First-principles data

Calculations on BaPb2SrO4 in Cmmm, #65 with DFT (LDA) yield an E_form of -2.17 eV/atom. With DFT-PBEsol, we obtain for the (11-20) surface plane of NaLiZnTe2 in P3m1, #156 (13.3 Å slab) an electron affinity (EA) of 3.24 eV. Calculations on phosphorus replacing oxygen (P_{O}) (next to 4 La) in La2SnO5 in Pbam, #55 (substituted fraction x = 1/20) with vdW-DF-cx yield a theoretical widest DOS gap near the Fermi level E_F of 0.309 eV and a theoretical E_LUMO − E_HOMO of 0.309 eV. With DFT-r2SCAN, we obtain for copper replacing calcium (Cu_{Ca}) in Ca3UO6 in R-3, #148 (substituted fraction x = 1/12) (remark: doubtful) a theoretical widest DOS gap near the Fermi level E_F of 1.538 eV. With DFT-r2SCAN, we obtain for a neutral vacant palladium site (Va_{Pd}) (site 5 of 5) in Sc3Pd12Sb in P4/mmm, #123 (supercell size: 32 atoms) an avg. 1NN radial relaxation around the defect (+ outward, − inward) of -0.043 Å and a maximum atomic displacement in the host lattice of 0.194 Å. Calculations on the (100) surface plane of BaCaCdPAs in Cmc21, #36 (4.4 Å slab) with PET-OMAD-S (machine-learned potential) yield a surface energy σ of 0.76 J/m2. With DFT-PBEsol, we obtain for the (010) surface plane of Ti2HgBr4 in C2/m, #12 (8.6 Å slab) a theoretical E_gap of 0.00 eV. With DFT-PBEsol, we obtain for Ni5Ag3 in Cmmm, #65 a lattice parameter a of 7.372 Å, a cell parameter along the b axis of 7.500 Å, a lattice constant c of 3.673 Å, a crystallographic density D_x of 10.09 g/cm³, a mean nearest-neighbor separation of 2.572 Å and an average bond length from Ni to its 12 closest atoms of 2.613 Å. With PET-OMat-S (machine-learned potential), we obtain for Ti2Co2Cu in P4/mbm, #127 a V/N of 13.3 Å³/atom. With TASK, we obtain for a sheet of Sb6Se4Te5 in C2/m (1 layer) an electron affinity (EA) of 4.04 eV. With r2SCAN+D3(BJ), we obtain for a two-dimensional (2D) nanosheet of NbMo2S5Se in Cm, #8 (1 layer thick) an E_form of -0.99 eV/atom. Calculations on TaNbPd6 in P-6m2 with DFT-HSE06 yield a bulk elastic modulus of 221 GPa. With MACE-MPA-0 (machine-learned potential), we obtain for CdHg4Se2Te3 in I-4m2, #119 (remark: without LO-TO splitting) a highest optical phonon frequency at Γ of 156 cm-1. With DFT-r2SCAN, we obtain for the (101) surface plane of TaAl in I41/amd, #141 (10.7 Å slab) a surface energy σ of 2.17 J/m2. With DFT-r2SCAN, we obtain for the (110) surface plane of Heusler Rh2NiSn (4.3 Å slab) (remark: doubtful: it includes the strain energy of another functional's geometry) a surface energy σ of 1.49 J/m2. With DFT-r2SCAN, we obtain for the (11-20) surface plane of ZrPdAg in P63/mmc, #194 (4.7 Å slab) a density of electronic states g(E) within roughly 0.2 eV on either side of the Fermi level of 0.796 states/eV per atom. Calculations on the (110) surface plane of ScCuSnSe2Te in Cmcm, #63 (11.3 Å slab) with DFT-HSE06 yield an IP of 5.55 eV. Calculations on La2FeZnC in P4/mmm, #123 with DFT-PBEsol yield an E_form of -0.19 eV/atom. With DFT (LDA), we obtain for the (001) surface of TiNi4P2 in P42/mnm (8.8 Å film) a density of electronic states g(E) within roughly 0.2 eV on either side of the Fermi level of 0.871 states/eV per atom. With PET-MAD-S 1.6 (machine-learned potential), we obtain for CsHgBiF6 in P312 (remark: without LO-TO splitting) a highest optical phonon frequency at Γ of 415 cm-1. With DFT-r2SCAN, we obtain for SnSTe in Imma a V/N of 28.6 Å³/atom. With HSE03, we obtain for Mn substituting for Mg in CaMg2Rh in Pnma (1 in 16) a density of electronic states g(E) within roughly 0.4 eV on either side of the Fermi level of 0.418 states/eV per atom, a spin polarization around the Fermi energy of -1.62 %, a total spin magnetic moment of the cell of 4.542 μB and a largest local spin magnetic moment μ_spin of 4.356 μB. With MACE-MPA-0 (machine-learned potential), we obtain for MnP-type PdSi in Pnma, #62 a polycrystalline shear modulus in the Voigt-Reuss-Hill approximation of 60.49 GPa, a VRH-averaged elastic modulus E of 159.3 GPa, a ν_H of 0.317, a longitudinal wave speed c_L in a polycrystal of 5.449 km/s, a transverse wave speed c_T in a polycrystalline solid of 2.823 km/s and a Debye temperature Θ_D from the average sound velocity of 383.9 K. With DFT-r2SCAN, we obtain for In4GaAs5 in I4/m a density of electronic states g(E) within roughly 0.4 eV on either side of the Fermi level of 0.482 states/eV per atom.